Ti₂Ag₃ (P4/nmm) was studied in r²SCAN, where its average QTAIM charge of Ti equals 1.06 e and its average QTAIM charge of Ag equals -0.70 e.
Sr₂AuGe (P4/mmm) was studied in r²SCAN, where its imaginary dielectric function ε2 (interband only) at 3 eV equals 7.1 and its imaginary dielectric function ε2 (interband only) at 5 eV equals 4.3.
Within r²SCAN, MgHf₂Zr₃N₆ (C2/m) is found to have a L* of 87, a CIELAB a* of -8, a CIELAB b* of 43 and a C* of 44.
Within r²SCAN, Zr3PSe3 (P21/m) is found to have an atomic volume of 22 Å3/atom.
Within r²SCAN, BiMnO₄ (I4₁md) is found to have an average on-site plus induced spin moment μs per Mn of 3.83 μ_B.
Sc₅TiP₆ (C2/m) was studied in r²SCAN, where its Re(ε) at 633 nm equals 9.2 and its imaginary relative permittivity (2nk) at 633 nm equals 14.
Within r²SCAN, Cs₂In₂As₂O₇ (Imm2) is found to have an electric field gradient (EFG) Vzz at indium nuclei of -5.17 ×10²¹ V/m², an EFG asymmetry parameter η at the In site of 0.73, a modulus of the indium nuclear quadrupole coupling e²Qq/h of 96.5 MHz, a highest pure quadrupole resonance frequency of indium of 15.4 MHz, an electric field gradient (EFG) Vzz at arsenic nuclei of -23.3 ×10²¹ V/m² and an EFG asymmetry parameter η at the As site of 0.06.
Within r²SCAN, Mg2NiGe (P63/mmc) is found to have an average Bader volume of Mg of 6.7 Å³, an average Bader volume of Ni of 26.1 Å³ and an average Bader volume of Ge of 25.6 Å³.
Pd3PtSe4 (P42/m) was studied in r²SCAN, where its elastic constant C11 equals 148 GPa, its elastic constant C12 equals 82.0 GPa, its elastic constant C13 equals 79.3 GPa, its elastic constant C33 equals 167 GPa, its elastic constant C44 equals 20.7 GPa and its elastic constant C66 equals 35.7 GPa.
Within HSE, FeZrCl₆ (C2/c) is found to have a calculated smallest direct band-gap energy Eg,dir of 3.29 eV.
Within r2SCAN shifted to the HSE06 gap, AcGeIrO6 (P-31c) is found to have a calculated optical absorption onset relative to Eg of 0.11 eV, a photon energy at which the direct absorption coefficient reaches 10 μm⁻¹ of 1.72 eV and a limiting efficiency of a 0.5-micrometre-thick solar cell based on the direct absorption spectrum of 24.0 %.
In3Se4 (C2/m) was studied in r2SCAN+rVV10, where its Re(ε) at 633 nm equals 10 and its imaginary relative permittivity (2nk) at 633 nm equals 4.7.
PbNi(SeO4)2 (R-3) was studied in r2SCAN+U, where its Curie–Weiss temperature equals 4.9 K.
LaMnInS3 (Pnma) was studied in r²SCAN, where its energy above the hull (EAH) equals 68 meV per atom, its energy of cohesion equals 4.54 eV/atom and its density equals 4.55 g cm⁻³.
PbAcCu₂F₈ (I4̄) was studied in r2SCAN+U, where its first-neighbor distance r(Cu–F) equals 1.98 Å, its first-neighbor distance r(Ac–F) equals 2.48 Å and its first-neighbor distance r(Pb–F) equals 2.51 Å.
ZrCo₄Sn₆ (I4̄2m) was studied in r²SCAN, where its magnetic moment on the zirconium atom equals 0.05 μ_B and its magnetic moment on the cobalt atom equals 0.29 μ_B.